| Crystal | Symmetry | Functional | Aggregate shear-wave velocity VS [km s⁻¹] | Debye characteristic temperature from elastic data [K] | lab value |
|---|---|---|---|---|---|
| TiSnSi₂O₈ | Pmmm, no. 47 | DFT-PBEsol | 5.025 | 782.6 | - |
| LiAg₂Sn | Pm-3m, no. 221 | MACE-MPA-0 (machine-learned potential) | 1.425 | 180.3 | - |
| SnSi₄ | C2/m, no. 12 | DFT-PBEsol | 3.812 | 446.1 | - |
| normal spinel magnesium orthostannate | - | DFT-PBE | 3.769 | 552.5 | transverse speed of sound 3.91 km/s (spinel, polycrystal) |
| InAlBi₂ | Amm2, no. 38 | PW91 | 1.639 | 176.8 | - |
| HfSiN₂O | P2₁, no. 4 | DFT-r2SCAN | 2.887 | 384.2 | - |
| ZrSi₃O₈ | P2/m, no. 10 | DFT-PBE | 5.787 | 911.2 | - |
| Al3PAs2 | P3m1 | DFT-PBE | 3.620 | 423.1 | - |